DFT results

Calculations on Pd3AgCuAu3In4 (space group P3m1) with AM05 (remark: doubtful: it includes the strain energy of another functional's geometry) yield a ΔE$_{mix}$ vs. P3m1 Pd$_3$AgCu$_4$In$_4$ and P3m1 Pd$_3$AgAu$_4$In$_4$ of -7.146 meV atom⁻¹.